{"formula": "LiCuO2", "sg": "R-3m, rhombohedral", "xc": "r²SCAN+U+rVV10", "atomic volume [Å³ per atom]": 8}
{"formula": "ordered RhGa0.5Al0.5", "sg": "P4/mmm, tetragonal", "xc": "r²SCAN", "net magnetic moment μ [μ_B/atom]": 0.0}
{"formula": "Ti4Ge3Sb5", "sg": "P-42m, tetragonal", "xc": "r²SCAN", "net magnetic moment μ [μ_B/atom]": 0.0}
{"formula": "Ti2PbO", "sg": "P6_3/mmc, hexagonal", "xc": "r²SCAN", "E_f [eV/atom]": -1.3}
{"formula": "ordered Hf0.5Ti0.5Al", "sg": "I4/mmm, tetragonal", "xc": "r²SCAN", "net magnetic moment μ [μ_B/atom]": 0.0}
{"formula": "Zr2V2C3", "sg": "C2/m, monoclinic", "xc": "r²SCAN", "net magnetic moment μ [μ_B/atom]": 0.0}
{"formula": "Ti15S16", "sg": "Cm", "xc": "r²SCAN", "remark": "the magnetic order is undecided", "maximum local moment m_max [μ_B]": 0.23, "volume magnetization μ0M [T]": 0.00, "magnitude of the spin polarization at the Fermi level [%]": 0.00, "magnetic energy difference ΔE = E_other − EFM (lowest-energy other order) [meV per magnetic atom]": -2}
{"formula": "Lu2Ge2O7", "sg": "Pnma, orthorhombic", "xc": "HSE06", "calculated direct gap Eg^dir [eV]": 5.42}
{"formula": "RhBO3", "sg": "P2_1/m, monoclinic", "xc": "r²SCAN", "E_f [eV/atom]": -1.5}
{"formula": "AgAu5", "sg": "R32, rhombohedral", "xc": "r²SCAN", "E_f [eV/atom]": 0.0}
{"formula": "KNi12Be8CdAs4", "sg": "Pmmm, orthorhombic", "xc": "r²SCAN", "ρ_calc [g/cm^3]": 6.13, "E_hull (compound itself excluded from the hull) [meV atom⁻¹]": 66, "atomization energy per atom [eV/atom]": 4.20, "total DOS at the Fermi energy [per eV per atom]": 0.42}
{"formula": "GaSi7Te2", "sg": "Cmc2_1, orthorhombic", "xc": "r²SCAN+D4", "calculated band gap [eV]": 0.2}